Calculated properties

Task: estimate the transition-state theory with Eckart tunneling on ωB97M-V//ωB97X-D3(BJ) result for the gas-phase ligand exchange Ni(CH2CHCH2)Cp + Al(C2H5)3 → Ni(C2H5)Cp + Al(CH2CHCH2)(C2H5)2 (remark: not checked against measurements; spin-contaminated; another path may be far faster).
Answer: log₁₀ of the rate coefficient in cm³ molecule⁻¹ s⁻¹ at 100 °C in the high-pressure limit -27.1, log₁₀ of the rate coefficient in cm³ molecule⁻¹ s⁻¹ at 200 °C in the high-pressure limit -24.7, log₁₀ of the rate coefficient in cm³ molecule⁻¹ s⁻¹ at 300 °C in the high-pressure limit -23.1 and log₁₀ of the rate coefficient in cm³ molecule⁻¹ s⁻¹ at 400 °C in the high-pressure limit -22.0

Task: estimate the transition-state theory with Eckart tunneling on PW6B95-D3(BJ)//ωB97X-D3(BJ) result for the gas-phase reaction BF<sub>2</sub>CH<sub>3</sub> + HF → BF<sub>3</sub> + CH<sub>4</sub> (remark: the same calculation in ωB97M-V missed its lab check on rates).
Answer: log₁₀ of the rate coefficient in cm³ molecule⁻¹ s⁻¹ at 100 °C in the high-pressure limit -28.3, log₁₀ of the rate coefficient in cm³ molecule⁻¹ s⁻¹ at 200 °C in the high-pressure limit -25.3, log₁₀ of the rate coefficient in cm³ molecule⁻¹ s⁻¹ at 300 °C in the high-pressure limit -23.3 and log₁₀ of the rate coefficient in cm³ molecule⁻¹ s⁻¹ at 400 °C in the high-pressure limit -21.9

Q: What does transition-state theory with Eckart tunneling on ωB97M-V//ωB97X-D3(BJ) give for the vapor-phase ligand metathesis of SiHCl(CH<sub>3</sub>)<sub>2</sub> with AlH<sub>3</sub> giving SiH<sub>2</sub>ClCH<sub>3</sub> and AlH<sub>2</sub>(CH<sub>3</sub>) (remark: not checked against measurements)?
A: The log₁₀ of the rate coefficient in cm³ molecule⁻¹ s⁻¹ at 100 °C in the high-pressure limit is -26.2, the log₁₀ of the rate coefficient in cm³ molecule⁻¹ s⁻¹ at 200 °C in the high-pressure limit is -23.6, the log₁₀ of the rate coefficient in cm³ molecule⁻¹ s⁻¹ at 300 °C in the high-pressure limit is -22.0 and the log₁₀ of the rate coefficient in cm³ molecule⁻¹ s⁻¹ at 400 °C in the high-pressure limit is -20.8.

Task: estimate the transition-state theory with Eckart tunneling on ωB97M-V//ωB97X-D3(BJ) result for the gas-phase ligand exchange Ni(acac)2 + SiH(CH3)3 → NiH(acac) + Si(CH3)3(OC(CH3)(CHC(CH3)(O))) (acac: acetylacetonate) (remark: not checked against measurements; a ground state's spin is unsure).
Answer: log₁₀ of the rate coefficient in cm³ molecule⁻¹ s⁻¹ at 100 °C in the high-pressure limit -25.9, log₁₀ of the rate coefficient in cm³ molecule⁻¹ s⁻¹ at 200 °C in the high-pressure limit -23.8, log₁₀ of the rate coefficient in cm³ molecule⁻¹ s⁻¹ at 300 °C in the high-pressure limit -22.4 and log₁₀ of the rate coefficient in cm³ molecule⁻¹ s⁻¹ at 400 °C in the high-pressure limit -21.5

Task: estimate the transition-state theory with Eckart tunneling on ωB97M-V//ωB97X-D3(BJ) result for the vapour-phase ligand metathesis SiH<sub>2</sub>(CH<sub>3</sub>)(N(CH<sub>3</sub>)<sub>2</sub>) + SiH<sub>4</sub> → SiH<sub>3</sub>N(CH<sub>3</sub>)<sub>2</sub> + SiH<sub>3</sub>CH<sub>3</sub> (remark: not checked against measurements).
Answer: log₁₀ of the rate coefficient in cm³ molecule⁻¹ s⁻¹ at 100 °C in the high-pressure limit -51.3, log₁₀ of the rate coefficient in cm³ molecule⁻¹ s⁻¹ at 200 °C in the high-pressure limit -43.5, log₁₀ of the rate coefficient in cm³ molecule⁻¹ s⁻¹ at 300 °C in the high-pressure limit -38.3 and log₁₀ of the rate coefficient in cm³ molecule⁻¹ s⁻¹ at 400 °C in the high-pressure limit -34.7

Task: estimate the transition-state theory with Eckart tunneling on PW6B95-D3(BJ)//ωB97X-D3(BJ) result for the gas-phase formation of WH(O)2Cl and SiCl(CH3)3 from WO2Cl2 and SiH(CH3)3 via ligand exchange (remark: not checked against measurements).
Answer: log₁₀ of the rate coefficient in cm³ molecule⁻¹ s⁻¹ at 100 °C in the high-pressure limit -25.0, log₁₀ of the rate coefficient in cm³ molecule⁻¹ s⁻¹ at 200 °C in the high-pressure limit -22.9, log₁₀ of the rate coefficient in cm³ molecule⁻¹ s⁻¹ at 300 °C in the high-pressure limit -21.5 and log₁₀ of the rate coefficient in cm³ molecule⁻¹ s⁻¹ at 400 °C in the high-pressure limit -20.5

Task: estimate the transition-state theory with Eckart tunneling on r2SCAN-D4//ωB97X-D3(BJ) result for the gas-phase reaction Hf(CH3O)(MeCp)2(CH3) + SiH3NHSiH3 → Hf(N(SiH3)2)(CH3O)(MeCp)2 + CH4 (second reactant: a molecular model of an imide bridge; surface modeled: silicon nitride) (remark: not checked against measurements).
Answer: log₁₀ of the rate coefficient in cm³ molecule⁻¹ s⁻¹ at 100 °C in the high-pressure limit -26.8, log₁₀ of the rate coefficient in cm³ molecule⁻¹ s⁻¹ at 200 °C in the high-pressure limit -24.8, log₁₀ of the rate coefficient in cm³ molecule⁻¹ s⁻¹ at 300 °C in the high-pressure limit -23.4 and log₁₀ of the rate coefficient in cm³ molecule⁻¹ s⁻¹ at 400 °C in the high-pressure limit -22.3

Q: What does transition-state theory with Eckart tunneling on CCSD(T)//ωB97X-D3(BJ) give for the gas-phase formation of RhCl2F4 and HF from RhClF5 and HCl by protonolysis (remark: the same calculation in ωB97M-V missed its lab check on rates; in ωB97M-V at 300 °C it's limited by collisions, so only an upper bound; overstated, as the saddle lies below the reactants; another path may be far faster; its basis overbinds saddles with such heavy atoms, so the barrier is probably too low)?
A: The log₁₀ of the rate coefficient in cm³ molecule⁻¹ s⁻¹ at 100 °C in the high-pressure limit is -9.6, the log₁₀ of the rate coefficient in cm³ molecule⁻¹ s⁻¹ at 200 °C in the high-pressure limit is -9.9, the log₁₀ of the rate coefficient in cm³ molecule⁻¹ s⁻¹ at 300 °C in the high-pressure limit is -10.2 and the log₁₀ of the rate coefficient in cm³ molecule⁻¹ s⁻¹ at 400 °C in the high-pressure limit is -10.4.

Q: What does transition-state theory with Eckart tunneling on PBE0-D3(BJ)//ωB97X-D3(BJ) give for the gas-phase ligand exchange SnH2Cl2 + SiH4 → SnH3Cl + SiH3Cl (remark: not checked against measurements)?
A: The log₁₀ of the rate coefficient in cm³ molecule⁻¹ s⁻¹ at 100 °C in the high-pressure limit is -30.4, the log₁₀ of the rate coefficient in cm³ molecule⁻¹ s⁻¹ at 200 °C in the high-pressure limit is -26.7, the log₁₀ of the rate coefficient in cm³ molecule⁻¹ s⁻¹ at 300 °C in the high-pressure limit is -24.3 and the log₁₀ of the rate coefficient in cm³ molecule⁻¹ s⁻¹ at 400 °C in the high-pressure limit is -22.5.

Q: What does transition-state theory with Eckart tunneling on PBE0-D3(BJ)//ωB97X-D3(BJ) give for the gas-phase protolysis Ru(CH2CHCH2)2(cod) + N2H4 → Ru(CH2CHCH2)(NH2NH)(cod) + CH3CHCH2 (cod: 1,5-cyclooctadiene) (remark: the same calculation in ωB97M-V missed its lab check on rates; a far lower saddle may exist)?
A: The log₁₀ of the rate coefficient in cm³ molecule⁻¹ s⁻¹ at 100 °C in the high-pressure limit is -26.2, the log₁₀ of the rate coefficient in cm³ molecule⁻¹ s⁻¹ at 200 °C in the high-pressure limit is -23.8, the log₁₀ of the rate coefficient in cm³ molecule⁻¹ s⁻¹ at 300 °C in the high-pressure limit is -22.2 and the log₁₀ of the rate coefficient in cm³ molecule⁻¹ s⁻¹ at 400 °C in the high-pressure limit is -21.0.

Task: estimate the transition-state theory with Eckart tunneling on PW6B95-D3(BJ)//ωB97X-D3(BJ) result for the gas-phase abstraction by CH<sub>3</sub> from Co(tmeda)Cl<sub>2</sub>, giving Co(CH<sub>3</sub>N(CH<sub>2</sub>)CH<sub>2</sub>CH<sub>2</sub>N(CH<sub>3</sub>)CH<sub>3</sub>)Cl<sub>2</sub> and CH<sub>4</sub> (tmeda: tetramethylethylenediamine) (remark: not checked against measurements; spin-contaminated).
Answer: log₁₀ of the rate coefficient in cm³ molecule⁻¹ s⁻¹ at 100 °C in the high-pressure limit -17.9, log₁₀ of the rate coefficient in cm³ molecule⁻¹ s⁻¹ at 200 °C in the high-pressure limit -17.2, log₁₀ of the rate coefficient in cm³ molecule⁻¹ s⁻¹ at 300 °C in the high-pressure limit -16.6 and log₁₀ of the rate coefficient in cm³ molecule⁻¹ s⁻¹ at 400 °C in the high-pressure limit -16.1

Task: estimate the transition-state theory with Eckart tunneling on PW6B95-D3(BJ)//ωB97X-D3(BJ) result for ReCl<sub>5</sub> + SiH<sub>3</sub>N(CH<sub>3</sub>)<sub>2</sub> → Re(N(CH<sub>3</sub>)<sub>2</sub>)Cl<sub>4</sub> + SiH<sub>3</sub>Cl (ligand exchange, gas phase) (remark: not checked against measurements; overstated, as the saddle lies below the reactants; strong spin-orbit coupling is left out).
Answer: log₁₀ of the rate coefficient in cm³ molecule⁻¹ s⁻¹ at 100 °C in the high-pressure limit -15.4, log₁₀ of the rate coefficient in cm³ molecule⁻¹ s⁻¹ at 200 °C in the high-pressure limit -15.6, log₁₀ of the rate coefficient in cm³ molecule⁻¹ s⁻¹ at 300 °C in the high-pressure limit -15.6 and log₁₀ of the rate coefficient in cm³ molecule⁻¹ s⁻¹ at 400 °C in the high-pressure limit -15.7

Task: estimate the transition-state theory with Eckart tunneling on CCSD(T)//ωB97X-D3(BJ) result for the vapor-phase conversion of Ta(CH<sub>3</sub>)<sub>3</sub>Cl<sub>2</sub> and OH into Ta(CH<sub>2</sub>)(CH<sub>3</sub>)<sub>2</sub>Cl<sub>2</sub> and H<sub>2</sub>O by an abstraction mechanism (remark: not checked against measurements; overstated, as the saddle lies below the reactants; the pair may be trapped as a complex; its basis overbinds saddles with such heavy atoms, so the barrier is probably too low).
Answer: log₁₀ of the rate coefficient in cm³ molecule⁻¹ s⁻¹ at 100 °C in the high-pressure limit -9.3, log₁₀ of the rate coefficient in cm³ molecule⁻¹ s⁻¹ at 200 °C in the high-pressure limit -9.5, log₁₀ of the rate coefficient in cm³ molecule⁻¹ s⁻¹ at 300 °C in the high-pressure limit -9.9 and log₁₀ of the rate coefficient in cm³ molecule⁻¹ s⁻¹ at 400 °C in the high-pressure limit -10.2

Task: estimate the transition-state theory with Eckart tunneling on r2SCAN-D4//ωB97X-D3(BJ) result for Rh(acac)(cod) + SiH<sub>2</sub>Cl<sub>2</sub> → Rh(SiH<sub>2</sub>Cl)(acac)(cod)Cl (gas phase, oxidative addition) (acac: acetylacetonate, cod: 1,5-cyclooctadiene) (remark: the same calculation in ωB97M-V missed its lab check on rates; a lower saddle may exist; may be far slower at low pressure).
Answer: log₁₀ of the rate coefficient in cm³ molecule⁻¹ s⁻¹ at 100 °C in the high-pressure limit -25.2, log₁₀ of the rate coefficient in cm³ molecule⁻¹ s⁻¹ at 200 °C in the high-pressure limit -23.2, log₁₀ of the rate coefficient in cm³ molecule⁻¹ s⁻¹ at 300 °C in the high-pressure limit -21.9 and log₁₀ of the rate coefficient in cm³ molecule⁻¹ s⁻¹ at 400 °C in the high-pressure limit -21.0

Q: What does transition-state theory with Eckart tunneling on ωB97M-V//ωB97X-D3(BJ) give for the gas-phase protolysis Pt(CH3)3Cp + HI → Pt(CH3)3I + CpH (remark: this method missed its lab check on rates)?
A: The log₁₀ of the rate coefficient in cm³ molecule⁻¹ s⁻¹ at 100 °C in the high-pressure limit is -25.9, the log₁₀ of the rate coefficient in cm³ molecule⁻¹ s⁻¹ at 200 °C in the high-pressure limit is -23.4, the log₁₀ of the rate coefficient in cm³ molecule⁻¹ s⁻¹ at 300 °C in the high-pressure limit is -21.8 and the log₁₀ of the rate coefficient in cm³ molecule⁻¹ s⁻¹ at 400 °C in the high-pressure limit is -20.6.

Task: estimate the transition-state theory with Eckart tunneling on PW6B95-D3(BJ)//ωB97X-D3(BJ) result for the gas-phase reaction MoF<sub>5</sub> + N<sub>2</sub>H<sub>4</sub> → Mo(NH<sub>2</sub>NH)F<sub>4</sub> + HF (remark: the same calculation in ωB97M-V missed its lab check on rates; overstated, as the saddle lies below the reactants).
Answer: log₁₀ of the rate coefficient in cm³ molecule⁻¹ s⁻¹ at 100 °C in the high-pressure limit -10.0, log₁₀ of the rate coefficient in cm³ molecule⁻¹ s⁻¹ at 200 °C in the high-pressure limit -11.0, log₁₀ of the rate coefficient in cm³ molecule⁻¹ s⁻¹ at 300 °C in the high-pressure limit -11.7 and log₁₀ of the rate coefficient in cm³ molecule⁻¹ s⁻¹ at 400 °C in the high-pressure limit -12.1